At the a collision-limit estimate on CCSD(T)//PBE0-D3(BJ) level, the gas-phase reaction ZnMe(NCO) → ZnMe + NCO (remark: not checked against measurements) shows an upper bound on log10(k∞/s⁻¹) at 200 °C of -33.1, an upper bound on log10(k∞/s⁻¹) at 300 °C of -24.2 and an upper bound on log10(k∞/s⁻¹) at 400 °C of -18.0.

According to ωB97M-V/SMD//B3LYP-D4 with no outer waters, the neutral complex [Fe(NO₃)₃(H₂O)₂] in water (pentagonal bipyramidal, sextet, ligand bound by 5 O; ligand, in any protonation state: nitrate) has an IAO partial charge of Fe of 1.90 e, an average IAO charge per NO₃ ligand of -0.71 e, an IAO charge per coordinated H2O (avg.) of 0.12 e, an IAO partial charge of the most positively charged hydrogen atom of 0.454 e and a spin population on Fe of 4.31.